[rev-vdW-DF2] PdTe2 [Pa-3]: lattice parameter a = 6.652 Å, volumetric mass density = 8.160 g/cm3, average distance from each atom to its closest neighbor = 2.749 Å, shortest Pd nearest-neighbor distance = 2.749 Å [expt.: PdTe2 (Cd(OH)2 (C6) type, P-3m1): density 8.3 g/cm³ (single crystal, X-ray density)]
[DFT-PBEsol] ThNi5 [P6/mmm], +0.75% biaxial strain in the (0001) plane: lattice parameter a = 4.907 Å, unit-cell edge length c = 3.914 Å, volumetric mass density = 10.69 g/cm3, average distance from each atom to its closest neighbor = 2.485 Å, shortest center-to-vertex distance in the Th coordination polyhedron = 2.833 Å, maximum first-shell bond length around thorium = 3.138 Å [expt.: unstrained ThNi5 (CaCu5 type, P6/mmm): a = 4.921 Å (X-ray diffraction)]
[DFT-PBEsol] ZnPb3S4 [R-3m], at 4 GPa: lattice parameter a = 3.922 Å, unit-cell edge length c = 39.22 Å, volumetric mass density = 7.774 g/cm3, average distance from each atom to its closest neighbor = 2.756 Å, shortest center-to-vertex distance in the Pb coordination polyhedron = 2.862 Å, maximum first-shell bond length around lead = 2.888 Å
[DFT-PBE] NbTiSr2O6 [P4/mmm]: lattice parameter a = 4.004 Å, unit-cell edge length c = 8.005 Å, volumetric mass density = 5.332 g/cm3, average distance from each atom to its closest neighbor = 2.149 Å